Simulation summary

| formula | symmetry | case | functional | remark | result |
|---|---|---|---|---|---|
| WSiP3 | P-3m1 | - | DFT (r2SCAN) | - | modulus of rigidity 32 GPa; Young's modulus (Y) 78 GPa |
| NaAlO2 | P41212 | (100) surface | DFT (r2SCAN) | - | ionization energy 5.0 eV |
| Ge4O9Sr | P321 | - | HSE06 with spin-orbit coupling where it matters, over all directions | - | CBM effective mass 0.39 m_e |
| ordered MgSn0.6Si0.4P2 | I-4 | - | hybrid DFT (HSE06) | - | calculated bandgap 2.3 eV |
| Lu6O21Rh8 | C2/c | - | DFT (r2SCAN) | - | density ρ 9.44 g cm⁻³; cohesive energy Ec 5.84 eV per atom; Fermi-level density of states 0.114 per eV per atom |
| Ca2ScTaO6 | P21/c | - | DFT (r2SCAN) | - | modulus of rigidity 98 GPa; Young's modulus (Y) 247 GPa |
| Bi8Ge6O25 | P1 | - | hybrid DFT (HSE06) | - | atomic volume 16 A^3/atom |
| Ba15BiCu8O48W8 | P1 | - | r2SCAN+U | the magnetic order is undecided | magnetic moment per atom 0.1 μB/atom |
| C2MgO6Sc6 | Fmmm | - | DFT (r2SCAN) | - | modulus of rigidity 113 GPa; Young's modulus (Y) 275 GPa |
| CaNi2Rh3(30-31) surface | P6/mmm | spin polarization neglected | DFT (r2SCAN) | - | vacuum work function 4.2 eV |
| Co6Cs2In13Ni9Sb4 | R-3m | - | r2SCAN+rVV10 | - | formation energy from the elements -0.2 eV per atom |
| ClI18IrLi2O14Y14 | P-1 | yttrium-site calcium | the study of a defect (r2SCAN, against HSE06's band edges, with one trapped carrier's self-interaction removed) | - | defect formation energy for a midgap Fermi level, minimized over the allowed atomic chemical potentials -0.41 eV |
| AlGaO4Zn | Imma | - | DFT (r2SCAN) | - | density ρ 5.44 g cm⁻³; formation energy with respect to competing phases 8 meV/atom; cohesive energy Ec 5.20 eV per atom |
| In2RbTe4 | C2/m | - | r2SCAN+rVV10 | - | magnetic moment per atom 0.0 μB/atom |
| Cu2MgNi3(0001) surface | R3m | - | DFT (r2SCAN) | - | γ_surf 1.7 J/m2 |
| Al2Au6Hf7N5 | Cm | - | DFT (r2SCAN) | - | calculated bandgap 0.0 eV |
| KBiO3 | R-3 | - | r2SCAN+rVV10 | - | density ρ 5.84 g cm⁻³; formation energy with respect to competing phases -38 meV/atom; cohesive energy Ec 3.72 eV per atom |
| InRh2Zn | Fm-3m | - | r2SCAN+rVV10 | - | bulk modulus K 191 GPa |
| Co16ScSi15 | R3 | - | DFT (r2SCAN) | - | largest atom-resolved magnetic moment 0.72 Bohr magnetons; μ_0M_s 0.03 T; unsigned degree of spin polarisation at EF 21 %; E(lowest non-FM order) − E(FM) 19 meV per magnetic atom |
| B2Be3Ga4N12Si3 | Pc | - | hybrid DFT (HSE06) | - | atomic volume 9 A^3/atom |
| BaSrIrTaO6 | F-43m | - | DFT (r2SCAN) | - | calculated bandgap 2.0 eV |
| CdCu2Se4Si(0 0 1) surface | I-42m | - | DFT (r2SCAN) | - | γ_surf 0.3 J/m2 |
| AgLa3Mg3Ni2 | P-62m | - | DFT (PBEsol) | - | formation energy from the elements -0.2 eV per atom |
| MgGa2Te4 | R-3m | - | r2SCAN+rVV10 | - | magnetic moment per atom 0.0 μB/atom |